First-principles data

Calculations on Ba2Al7Ge (P-4m2) with DFT-PBEsol yield a volume of 22.9 Å³ per atom.
With SevenNet-0 (machine-learned potential), we obtain for Hg7STe6 (R-3m) a volume of 28.1 Å³ per atom.
With DFT-PBEsol, we obtain for BePb2Zn2Te5 (R3m) a volume of 32.0 Å³ per atom.
With SCAN+rVV10, we obtain for Ba2NbSnO6 (Fm-3m) a volume of 14.8 Å³ per atom.
With DFT-r2SCAN, we obtain for BaAg4La (F-43m) a volume of 24.5 Å³ per atom.
With DFT-PBEsol, we obtain for CuAg (Fd-3m) a volume of 14.2 Å³ per atom.
With DFT-PBEsol, we obtain for Sr8RuIr3 (Pm-3m) (-1% uniaxial strain along [111]) a volume of 30.1 Å³ per atom.
With vdW-DF2, we obtain for RbSbO2 (C2/c) a volume of 22.3 Å³ per atom.
With DFT-HSE06, we obtain for ZrInSn (Cmcm) a volume of 22.5 Å³ per atom.
Calculations on ordered BeCd0.5Zn0.5Se2 (Amm2) with DFT-r2SCAN yield a volume of 21.2 Å³ per atom.
Calculations on K2NaZnF6 (Fm-3m) with DFT-r2SCAN yield a volume of 14.1 Å³ per atom.
Calculations on CaNi2Ga (P6_3/mmc) with DFT-HSE06 yield a volume of 17.8 Å³ per atom.
With PET-OMat-S (machine-learned potential), we obtain for MgTl2SiSe4 (I-42m) a volume of 27.8 Å³ per atom.
With SCAN+rVV10, we obtain for YAl2N3 (Imm2) a volume of 12.4 Å³ per atom.
Calculations on In2AlAs3 (C222_1) with DFT-PBEsol yield a volume of 26.2 Å³ per atom.
With r2SCAN+D3(BJ)-ATM, we obtain for ordered Cs0.5Rb0.5LiZnO2 (C222) a volume of 14.4 Å³ per atom.
Calculations on CaMgHf2O6 (Imm2) with DFT-r2SCAN yield a volume of 12.2 Å³ per atom.
Calculations on ordered Mg0.5Zn0.5O (R3m) (-4.5% uniaxial strain along [11-20]) with rigid-ion Morse (force field) yield a volume of 11.7 Å³ per atom.
Calculations on LaTiBN (P4/nmm) with r2SCAN+rVV10 yield a volume of 15.2 Å³ per atom.
Calculations on SrMn2Sb2 (P-3m1) with DFT-PBEsol (remark: not the ground state) yield a volume of 24.9 Å³ per atom.
With DFT (LDA), we obtain for Ta3Ge5As (C2) a volume of 15.7 Å³ per atom.
With rev-vdW-DF2, we obtain for BaScPd2Ga2 (P-3m1) a volume of 22.2 Å³ per atom.
With optPBE-vdW, we obtain for B2NAs (Pmn2_1) a volume of 9.8 Å³ per atom.
With HSE12s, we obtain for Fe3Al (Fm-3m) (+2% biaxial strain in the (001) plane) a volume of 13.1 Å³ per atom.